Simulation summary

LDA on r2SCAN+rVV10 geometries run on a free-standing (111) film of 5 cation layers cut from non-polar orthorhombic (Pbcn) ZrO2, indexed on a 5.0 × 5.6 × 5.2 Å cell, with 2 H2O taken up on each face per 48 Å² cell (remark: the same calculation in r2SCAN+rVV10 missed its lab check; the Pbcn crystal isn't quite a minimum; it may have no barrier to the lower form; only metastable) finished: surface energy γ (mean of both faces, relative to the crystal and free H2O at 0 K) = 0.10 J/m2, ΔE per adsorbed H2O with respect to the clean film (negative when adsorption is favored) = -2.032 eV
PBEsol on r2SCAN+rVV10 geometries run on m-HfO2 (-111) slab in vacuum (P21/c, 2 cation layers), bare (remark: not checked against measurements) finished: surface energy γ (mean of both faces) = 1.15 J/m2, energy above the bulk monoclinic (P21/c) polymorph = 780.1 meV per cation, size of the vacuum-level shift from one face to the other = 0.00 eV
LDA on r2SCAN+rVV10 geometries run on unsupported 6-cation-layer (010) slab cleaved from ferroelectric o-Hf0.5Zr0.5O2 (Pca21), polar axis c, Hf and Zr in alternate planes, 1×2 cell, bare (remark: not checked against measurements; it may have no barrier to the lower form; only metastable) finished: surface energy γ (mean of both faces) = 2.02 J/m2, energy above the bulk monoclinic (P21/c) polymorph = 602.5 meV per cation, size of the vacuum-level shift from one face to the other = 0.00 eV